First-principles data

Task: estimate the HSE06 hybrid DFT result for interstitial H near the polar-face SiO2/4H-SiC interfaces, model 3 (1.7 Å into the 4H-SiC from interface 1, the Si face, (0001), of 4H-SiC against SiO2, bonded to 1 C at charge +1, bonded to 3 Si at charge -1) (remark: one site in one model; this method missed its lab check).
Answer: isotropic Si-29 hyperfine coupling of the atom with the most spin (charge state 0) -358.6 MHz

Task: estimate the HSE06 hybrid DFT result for N on Si's site near the interface of pseudomorphic Si0.75Ge0.25 on Si(001) (3.1 Å into the Si0.75Ge0.25 from interface 1, site bonded to 4 Si) (remark: one site in one model; this method missed its lab check).
Answer: isotropic Si-29 hyperfine coupling of the atom with the most spin (charge state 0) -249.0 MHz

Q: What does HSE06 hybrid DFT give for an oxygen vacancy close to the interface between nitrided SiO2 and Si(110) (at a depth of 3.4 Å in amorphous SiO2 from interface 1, 2-fold coordinated by Si) (remark: one site in one model; this method missed its lab check)?
A: The isotropic Si-29 hyperfine coupling of the atom with the most spin (charge state +1) is -1136.2 MHz.

Q: What does HSE06 hybrid DFT give for an N vacancy with added OH near the interface of Si3N4 on Si(001) (0.1 Å into the Si from interface 1) (remark: one site in one model; the passivant doesn't stay bonded at the defect; this method missed its lab check)?
A: The isotropic Si-29 hyperfine coupling of the atom with the most spin (charge state -1) is -315.9 MHz.

Task: estimate the HSE06 hybrid DFT result for the oxygen vacancy with an added hydrogen atom near the interface of orthorhombic HfO2(100) deposited on amorphous SiO2 (in o-HfO2, 0.3 Å away from interface 1) (remark: one site in one model; the passivant doesn't stay bonded at the defect; its depth differs with its charge; this method missed its lab check).
Answer: isotropic Si-29 hyperfine coupling of the atom with the most spin (charge state 0) 10.4 MHz